G0W0+BSE gives GeO₄Sn [I4̄m2] a n at 589 nm including e–h interaction of 1.977.
HSE06+BSE predicts that NaNbO₆PbSr [F4̄3m] has a n at 589 nm including e–h interaction of 2.288.
HSE06+BSE predicts that CdClI [P2₁/m] (uniaxial strain ∥ [001]: +3.6%) has a n at 589 nm including e–h interaction of 2.248.
HSE06+BSE predicts that Al₄GeO₁₀Zr [Amm2] has a n at 589 nm including e–h interaction of 1.913.
HSE06+BSE gives La₃Lu₂O₉Y [P3m1] (under biaxial strain of -1% in the (101̄0) plane) a n at 589 nm including e–h interaction of 2.153.
HSE06+BSE predicts that KNbO3 [Pm-3m] has a n at 589 nm including e–h interaction of 2.614. In the lab, KNbO3 (amorphous) shows a refractive index of 2.119 (barrier layer amorphised by He ion implantation, waveguide mode profiling).
HSE06+BSE predicts that zinc-blende aluminum nitride (shear strain of +1.5% between the [110] and [001] directions) has a n at 589 nm including e–h interaction of 2.271. Measurements on unstrained AlN (wurtzite, P63mc) find a refractive index of 2.15 (300 K, infrared).
HSE06+BSE predicts that zinc cyanamide [R3̄m] (uniaxial strain ∥ [11̄00]: +2%) has a n at 589 nm including e–h interaction of 2.225.
G0W0+BSE predicts that KHBr2 [I4/mcm] (+1.5% shear strain between [001] and [100]) has a n at 589 nm including e–h interaction of 1.772.
HSE06+BSE gives AlLa₂O₆Sc [I4/m] a n at 589 nm including e–h interaction of 2.135.
HSE06+BSE predicts that GaInS₃ [Cmc2₁] has a n at 589 nm including e–h interaction of 2.713.
HSE06+BSE predicts that Ba₂GeO₆Zr [P4/mmm] (P4/mmm configuration, 33% heteroatomic pairs) has a n at 589 nm including e–h interaction of 2.186.